MACE-MPA-0 (machine-learned potential) gives cubic Ta4SiC3 (#221) (remark: doubtful: the cell and its end members may not have kept one structure) an energy of mixing from TaC and TaSi in the Fm-3m structure of 306.2 meV/atom.